Compound  Case  Theory  Remark  Result
reaction of Si(NH$_2$)$_3$-NHSi(NH$_2$)$_3$ (SiN cluster model) with liquid water to break the Si-N bond  associative pathway in pure water, 3 extra explicit H2O  r²SCAN-D4/SMD//B3LYP-D4  this method missed its lab check  ΔG(separated reactants → reactant complex) at 25 °C -4.9 kJ/mol; relative Gibbs energy of TS1 (Si-O formation, 25 °C, separated reactants taken as zero) 60.0 kJ/mol; Gibbs free energy at 25 °C of adduct intermediate Int1 referenced to the infinitely separated reactants -16.8 kJ/mol; relative Gibbs energy of TS2 (2 H transfers, 25 °C, separated reactants = 0) 12.9 kJ/mol; second-intermediate free energy referenced to the free reactants (adduct, 25 °C) -4.9 kJ/mol; ΔG(TS3, Si–N cleavage) vs. separated reactants at 25 °C 11.8 kJ/mol
cleavage of the Ge–H bond in the germanium cluster model GeH(GeH$_3$)F–H by HF in aqueous solution  microsolvated by 3 extra waters, 1 mol/L etchant, associative route  ωB97M-V/SMD//B3LYP-D4  this method missed its lab check  ΔG(separated reactants → reactant complex) at 25 °C 26.4 kJ/mol; ΔG(separated reactants → intermediate adduct) at 25 °C 47.6 kJ/mol; free energy of the Ge–H cleavage/H-transfer transition state TS2 at 25 °C relative to the reactants at infinite separation 126.5 kJ/mol; Gibbs free energy change from the separated reactants to the product complex at 25 °C -5.0 kJ/mol
aqueous-phase Si–N bond breaking by H$_3$PO$_4$ in silicon nitride modeled by the Si(OH)F$_2$-NHSiH$_3$ cluster  microsolvated by 3 extra waters, 1 mol/L etchant, associative route  ωB97M-V/SMD//B3LYP-D4  this method missed its lab check  ΔG(separated reactants → reactant complex) at 25 °C 20.0 kJ/mol; relative Gibbs energy of TS1 (Si-O formation, 25 °C, separated reactants taken as zero) 25.5 kJ/mol; Gibbs free energy at 25 °C of adduct intermediate Int1 referenced to the infinitely separated reactants 16.9 kJ/mol; Gibbs energy ΔG of transition state 2 (transfer of hydrogen) relative to the infinitely separated reactants at 25 °C 32.7 kJ/mol; second-intermediate free energy referenced to the free reactants (adduct, 25 °C) 1.8 kJ/mol; Gibbs free energy change from the separated reactants to the product complex at 25 °C -24.6 kJ/mol
the aqueous cleavage of the Si-F bond of Si(OH)3-F by water (helped by NH3)  3 further explicit waters, etchant at 1 mol/L, associative path  ωB97M-V/SMD//B3LYP-D4  this method missed its lab check  ΔG(separated reactants → reactant complex) at 25 °C 14.3 kJ/mol; relative Gibbs energy of TS1 (Si-O formation, 25 °C, separated reactants taken as zero) 36.5 kJ/mol; Gibbs free energy at 25 °C of adduct intermediate Int1 referenced to the infinitely separated reactants 24.2 kJ/mol; Gibbs energy ΔG of transition state 2 (transfer of hydrogen) relative to the infinitely separated reactants at 25 °C 29.4 kJ/mol; second-intermediate free energy referenced to the free reactants (adduct, 25 °C) 10.9 kJ/mol; ΔG(TS3, Si–F cleavage) vs. separated reactants at 25 °C 30.9 kJ/mol
Ge–Si bond oxidation in Ge(SiH$_3$)(OH)$_2$-SiH$_3$ (SiGe cluster model) by aqueous H$_2$O$_2$  microsolvated by 4 additional H2O, c(etchant) = 1 mol/L, oxidation in multiple steps  r²SCAN-D4/SMD//B3LYP-D4  this method missed its lab check  ΔG(separated reactants → reactant complex) at 25 °C 10.3 kJ/mol; ΔG of the pre-cleavage intermediate measured from the separated reactants at 25 °C 61.6 kJ/mol; Gibbs energy of the second transition state relative to the separated reactants (Ge-O forms, Ge-Si breaks, O-O breaks and 3 H transfers, 25 °C) 50.1 kJ/mol; Gibbs free energy change from the separated reactants to the product complex at 25 °C -437.6 kJ/mol
the aqueous cleavage of the Si-O bond of Si(OH)3-OSiH3 (a cluster model of SiO2) by F⁻  no further explicit waters, etchant at 1 mol/L, associative path  LC-ωPBE-D3(BJ)/SMD//B3LYP-D4  this method missed its lab check; with so few waters the separated reactants lie too high, so the etchant seems too reactive  ΔG(separated reactants → reactant complex) at 25 °C -38.8 kJ/mol; relative Gibbs energy of TS1 (Si-F formation, 25 °C, separated reactants taken as zero) -17.1 kJ/mol; ΔG(separated reactants → intermediate adduct) at 25 °C -44.8 kJ/mol; ΔG(isolated reactants → transition state 2) for cleavage of the Si–O bond at 25 °C 1.9 kJ/mol; Gibbs free energy change from the separated reactants to the product complex at 25 °C -26.7 kJ/mol
aqueous cleavage of the Ti-N bond of Ti(OOH)(OH)2-NHTi(OH)3 (a cluster model of titanium nitride in peroxide) by acid hydrolysis with H3O⁺  explicit solvation by 3 extra waters, 1 molar etchant, hydrolytic mechanism  ωB97M-V/C-PCM//B3LYP-D4  this method missed its lab check; includes the metal's uptake of water; the metal may hold too few waters; forms with a further bridge, which can be much lower, were left out  ΔG(separated reactants → reactant complex) at 25 °C -19.4 kJ/mol; Gibbs free energy of activation for Ti–N bond cleavage at 25 °C relative to the separated reactants 23.2 kJ/mol; Gibbs free energy change from the separated reactants to the product complex at 25 °C -74.5 kJ/mol
H$_2$SO$_4$-assisted hydrolysis of the Si–O bond in the SiO$_2$ cluster model Si(OH)$_3$-OSiH$_3$ in aqueous solution  associative mechanism, 3 additional explicit waters, preformed etchant complex at 1 mol/L  ωB97M-V/SMD//B3LYP-D4  this method missed its lab check  ΔG(separated reactants → reactant complex) at 25 °C 16.9 kJ/mol; relative Gibbs energy of TS1 (Si-O bond forming and H transfer, 25 °C, separated reactants taken as zero) 67.3 kJ/mol; Gibbs free energy at 25 °C of adduct intermediate Int1 referenced to the infinitely separated reactants 62.3 kJ/mol; second-intermediate free energy referenced to the free reactants (adduct, 25 °C) 72.7 kJ/mol; Gibbs free energy change from the separated reactants to the product complex at 25 °C 36.4 kJ/mol